With PBEsol ΔSCF on r²SCAN+rVV10 geometries, we obtain for a Ru atom (bonded to 6 C, and to 4 Mo of the surface) of intact adsorbed Ru(EtCp)2 on clean (110) surface of molybdenum (θ = 0.89 nm⁻²) (remark: not checked against measurements; partly dissociated, with a bond stretched by over 18%; less sure for a transition metal in a compound) a core-level Ru 3d5/2 binding-energy shift (relative to Ru bonded to 10 C in gaseous Ru(EtCp)2, after adding the adsorbate-free surface's work function) of -0.81 eV.
With PBEsol ΔSCF on r²SCAN+rVV10 geometries, we obtain for a Ru atom (in a molecule with no bond to the surface; bonded to 10 C) of intact adsorbed Ru(EtCp)2 on Ru(0001) with one fcc-bound H atom per top-layer Ru atom (θ = 0.99 nm⁻²) (remark: not checked against measurements; a charge-transfer final state, so the main line may lie higher; less sure for a transition metal in a compound) a core-level Ru 3d5/2 binding-energy shift (relative to Ru bonded to 10 C in gaseous Ru(EtCp)2, after adding the adsorbate-free surface's work function) of -0.57 eV.
With PBEsol ΔSCF on r²SCAN+rVV10 geometries, we obtain for a Ru atom (bonded to 6 C, and to 2 Ru and 2 Al of the surface) of intact adsorbed RuCp2 on clean (110) surface of RuAl (θ = 1.00 nm⁻²) (remark: its lab check passed, but had no case like this; partly dissociated, with a bond stretched by over 18%; at best metastable, as a reacted form is lower; less sure for a transition metal in a compound) a XPS chemical shift of Ru 3d5/2 from the substrate component of 0.96 eV.
With PBEsol ΔSCF on r²SCAN+rVV10 geometries, we obtain for a Ru atom (bonded to 4 C, and to 4 W of the surface) of intact adsorbed (benzene)(1,3-cyclohexadiene)ruthenium on clean (110) surface of tungsten (θ = 0.88 nm⁻²) (remark: not checked against measurements; partly dissociated, with a bond stretched by over 18%; less sure for a transition metal in a compound) a core-level Ru 3d5/2 binding-energy shift (relative to Ru bonded to 10 C in gaseous Ru(C6H6)(chd), after adding the adsorbate-free surface's work function) of -0.91 eV.